strontium orthostannate (Sr₂SnO₄) (No. 138), Sc_Sr center, 1 of 8 replaced by HSE06 hybrid DFT (remark: doubtful: it includes the strain energy of another functional's geometry) -> energy of substitution 0.6 eV
corundum-type indium oxide (No. 167), Sr_In center, 1 of 16 replaced by r2SCAN meta-GGA -> energy of substitution 0.2 eV
K2Mo3As3 (P-6m2), Ge substituting for As (site 1 of 2), 1 in 12 by DFT (PBEsol) -> energy of substitution 1.1 eV
Mg2RuH4 (Cmcm), Mn substituting for Ru, 1 in 8 by r2SCAN meta-GGA -> energy of substitution 1.7 eV
CdPtRh₂O₆ (No. 65), S_O center (2-fold site), 1 of 24 replaced by DFT (PBEsol) -> energy of substitution 1.7 eV
SrLa₂SnO₆ (No. 148), Ba_Sr center, 1 of 4 replaced by PBEsol+D3 (remark: doubtful: it includes the strain energy of another functional's geometry) -> energy of substitution 1.0 eV
stannite-type CZTSe, Sb_Sn center, 1 of 4 replaced by r2SCAN meta-GGA -> energy of substitution 1.2 eV
GdTaO4 (P2/c), Ru substituting for Ta, 1 in 4 by DFT (PBEsol) -> energy of substitution 7.9 eV
rhombohedral LaAlO3 (R-3c), Ca substituting for La, 1 in 8 by r2SCAN meta-GGA -> energy of substitution 3.8 eV
SrCu2O3 (Cmmm), F substituting for O (3-fold site), 1 in 18 by r2SCAN+rVV10 -> energy of substitution -1.1 eV
Na₂PbCdCl₆ (No. 146), Mg_Na center (site 1 of 2), 1 of 8 replaced by r2SCAN meta-GGA (remark: doubtful) -> energy of substitution 1.4 eV
SrAu₂In (No. 166), Cd_In center, 1 of 8 replaced by HSE06 hybrid DFT -> energy of substitution 0.2 eV
Sc₃Ti₂TaN₆ (No. 12), vanadium substituting for titanium, 1 of 6 replaced by MACE-MPA-0 (machine-learned potential) -> energy of substitution 1.4 eV
GdAg₂ (No. 139), La_Gd center, 1 of 9 replaced by MACE-MPA-0 (machine-learned potential) -> energy of substitution 0.2 eV
TiSn₃S₄Te₄ (No. 5), Bi_Sn center (next to 2 S and 4 Te), 1 of 6 replaced by mBEEF (remark: doubtful: it includes the strain energy of another functional's geometry) -> energy of substitution 0.1 eV
Zr2Pd9Al (P4/mmm), Sc substituting for Zr, 1 in 4 by r2SCAN meta-GGA -> energy of substitution 0.0 eV
CaCrNiAs₂ (No. 119), W_Cr center, 1 of 5 replaced by r2SCAN+rVV10 (remark: doubtful: it includes the strain energy of another functional's geometry) -> energy of substitution 0.9 eV
VNi (No. 129), Au_Ni center, 1 of 16 replaced by r2SCAN meta-GGA -> energy of substitution 0.7 eV
ZrTi₂C₃ (No. 139), Si_C center (next to 2 Ti and 4 Zr), 1 of 15 replaced by BEEF-vdW (remark: doubtful: it includes the strain energy of another functional's geometry) -> energy of substitution 3.5 eV
L12 Pt3In (Pm-3m), Ni substituting for Pt, 1 in 24 by HSE06 hybrid DFT (remark: doubtful: it includes the strain energy of another functional's geometry) -> energy of substitution 0.6 eV
BaAu2SnS4 (C2221), In substituting for Sn, 1 in 4 by DFT (PBEsol) -> energy of substitution 0.2 eV
InGaSSe (No. 10), Mg_In center, 1 of 8 replaced by r2SCAN meta-GGA (remark: doubtful: it includes the strain energy of another functional's geometry) -> energy of substitution 0.4 eV
BaCuBiTe3 (P-1), Sb substituting for Bi, 1 in 6 by HSE06 hybrid DFT (remark: doubtful: it includes the strain energy of another functional's geometry) -> energy of substitution 0.4 eV
BaRh2SnAs (I4mm), Zn substituting for As, 1 in 5 by DFT (PBEsol) -> energy of substitution 1.3 eV